DFT results

At the MACE-MPA-0 (machine-learned potential) level, CaYSe$_2$ [P4/mmm] shows an E$_{form}$ of -1.89 eV atom⁻¹.
According to r2SCAN-L, NbRuPt$_2$ [P4/mmm] (remark: doubtful: it includes the strain energy of another functional's geometry) has an E$_{form}$ of -0.51 eV atom⁻¹.
At the DFT-HSE06 level, TiV$_2$Mo [F$\bar{4}$3m] shows an E$_{form}$ of 0.05 eV atom⁻¹.
According to PET-MAD-S 1.6 (machine-learned potential), In$_3$Se [R$\bar{3}$m] has an E$_{form}$ of -0.25 eV atom⁻¹.
At the MACE-MPA-0 (machine-learned potential) level, TaWN$_2$ [Pc] shows an E$_{form}$ of -0.59 eV atom⁻¹.
According to MACE-MPA-0 (machine-learned potential), orthorhombic HgO (remark: doubtful: it includes the strain energy of another functional's geometry) has an E$_{form}$ of -0.39 eV atom⁻¹. In the lab, it shows a formation enthalpy of -21.7 kcal/mol (montroydite, red form).
At the DFT-r2SCAN level, V$_3$Rh$_5$ [Amm2] shows an E$_{form}$ of -0.40 eV atom⁻¹.
At the optB88-vdW level, La$_3$Ni$_3$Ge$_2$ [Cmcm] (remark: doubtful: it includes the strain energy of another functional's geometry) shows an E$_{form}$ of -0.54 eV atom⁻¹.
At the DFT-PBEsol level, InAl$_2$B$_2$As$_5$ [Cm] shows an E$_{form}$ of -0.05 eV atom⁻¹.
According to DFT (LDA), BaCu2GeSe4 [P3121] (remark: doubtful: it includes the strain energy of another functional's geometry) has an E$_{form}$ of -0.71 eV atom⁻¹.
According to vdW-DF2, Zr4Ti2NbBi [Amm2] has an E$_{form}$ of 0.05 eV atom⁻¹.
At the MACE-MPA-0 (machine-learned potential) level, Ga$_3$AlP$_3$Sb [R3m] shows an E$_{form}$ of -0.36 eV atom⁻¹.
According to r2SCAN+rVV10, Ni$_7$PdCu$_4$Sn$_4$ [Pmmm] has an E$_{form}$ of -0.10 eV atom⁻¹.
According to PET-MAD-S 1.6 (machine-learned potential), ζ-Cu$_{10}$Sn$_3$ [P6$_3$/m] has an E$_{form}$ of 0.03 eV atom⁻¹.
According to SOGGA, Ti$_2$TaSb [P4/mmm] (remark: doubtful: it includes the strain energy of another functional's geometry) has an E$_{form}$ of -0.38 eV atom⁻¹.
According to MACE-MPA-0 (machine-learned potential), Mn$_2$Te$_3$ [P6$_3$/mcm] has an E$_{form}$ of -0.23 eV atom⁻¹.